1. Ta2Nb4AsP5 [Cm]: HSEsol calculated band gap 0.00 eV
2. SrAl2TiO6 [R32], under an applied pressure of 12 GPa: DFT (PBEsol) volume 9.4 Å³ per atom
3. ScInO3 [R-3c]: SevenNet-0 (machine-learned potential) elastic constant C44 52.14 GPa, Poisson's ratio (Hill average) 0.332, longitudinal speed of sound in a polycrystal 6.365 km/s, transverse speed of sound in a polycrystal 3.192 km/s, elastic Debye temperature 456.0 K
4. MgZnBr4, sheet: DFT (PBEsol) mean distance to the nearest neighbour 2.621 Å, height between the outermost atoms 3.001 Å, lattice constant a 3.762 Å, lattice constant b 6.521 Å, mean distance from the Zn site to its 6 nearest neighbours 2.614 Å
5. half-Heusler ScPtSb [F-43m]: PET-OMat-S (machine-learned potential) shear modulus (Hill average) 51.60 GPa, Young's modulus (Hill average) 133.6 GPa, elastic constant C11 162.5 GPa, elastic constant C12 81.37 GPa, elastic constant C44 60.59 GPa, Poisson's ratio (Hill average) 0.295
6. Pd2GeSi [Pmc21]: DFT (PBEsol) volume 15.2 Å³ per atom
7. Ag2As2S3Te3 [Cm], +1% (001) biaxial strain: LAK calculated band gap 0.00 eV
8. BaSrNb2O6 [P4/mmm]: RPBE calculated band gap 0.00 eV
9. AuCuCl2 [P4/mmm]: SevenNet-l3i5 (machine-learned potential) (remark: doubtful: it relaxed to a cell whose proportions differ from the given one's by over 8%) lowest optical phonon at the zone centre (negative if imaginary) -109.0 cm⁻¹
10. InAlSb2 [P-4m2]: revPBE shear modulus (Hill average) 23.81 GPa, Young's modulus (Hill average) 59.84 GPa, elastic constant C11 77.46 GPa, elastic constant C12 16.22 GPa, elastic constant C13 29.71 GPa
11. Bi2O2Se [I4/mmm], +3.6% biaxial strain in the (110) plane: HSE06@PBE calculated smallest direct gap 1.837 eV
12. FeCoTe2, sheet: r2SCAN meta-GGA (remark: doubtful) work function 4.07 eV
13. YbNbO4 [Cmmm]: MACE-MPA-0 (machine-learned potential) (remark: without LO-TO splitting) highest zone-center phonon 659 cm⁻¹
14. 1T-SnSSe: r2SCAN+D3(BJ) bulk modulus 34 GPa
15. Cu2FeSnSe4 [Fmm2], -1.6% (100) biaxial strain: DFT (PBE) volume 23.1 Å³ per atom
16. CdSiMoO6 [P312]: GW (G₀W₀@PBE) calculated band gap 3.24 eV
17. RuCo3Si4 [R3], +4.5% (10-10) biaxial strain: AM05 magnetic moment 0.00 μB per atom
18. BaMg2Bi2 [P-3m1], -1.2% uniaxial strain parallel to [0001]: HSE06@PBE calculated band gap 1.15 eV
19. Co2SiGe [Pmc21], -1.6% uniaxial strain parallel to [100]: PET-OMat-S (machine-learned potential) volume 12.5 Å³ per atom
20. RbKH4N2 [Pm], +1.5% uniaxial strain parallel to [100]: r2SCAN meta-GGA energy relative to the unstrained cell 0.151 meV/atom, uniaxial stress, positive in tension 0.399 GPa
21. half-Heusler ScNiSb [F-43m]: DFT (PBEsol) lowest optical phonon at the zone centre (negative if imaginary) 206.3 cm⁻¹
22. YSc2AlN4 [Cm], -1.5% (100) biaxial strain: DFT (PBEsol) energy relative to the unstrained cell 7.259 meV/atom, mean in-plane stress, positive in tension -6.759 GPa
23. FeTaS4 [P-6m2], +4.5% (0001) biaxial strain: rev-vdW-DF2 magnetic moment 0.26 μB per atom
24. CdMnS2 [Cm], +2.4% uniaxial strain along [100]: DFT-LDA volume 21.8 Å³ per atom
25. BaB6 [Pm-3m], -3.6% (110) biaxial strain: DFT (PBEsol) lowest optical phonon at the zone centre (negative if imaginary) 177.8 cm⁻¹
26. GeHf3O8 [Cmcm]: HSE06@PBE calculated band gap 3.98 eV
27. ZrGeSi2O8 [P2/m]: rigid-ion Morse (force field) volume 9.7 Å³ per atom
28. TaPtAs2Br2 [Pm]: DFT-LDA (remark: doubtful: it includes the strain energy of another functional's geometry) formation energy -0.43 eV per atom
29. ZrSi3C2Ge2 [P3m1]: DFT (PBE) volume 15.1 Å³ per atom
30. wurtzite AlN [P63mc], +1.6% biaxial strain in the (10-10) plane: DFT-LDA lowest optical phonon at the zone centre (negative if imaginary) 236.1 cm⁻¹, mean electronic relative permittivity 4.465; vs experimental value: unstrained AlN (P63mc): electronic permittivity 4.6
31. CdSnSb2 [R3m], -4.5% (0001) biaxial strain: DFT (PBEsol) volume 32.7 Å³ per atom
32. InCu7O4 [C2/m], +0.75% biaxial strain in the (001) plane: r2SCAN meta-GGA energy relative to the unstrained cell 0.191 meV/atom, mean in-plane stress, positive in tension 0.282 GPa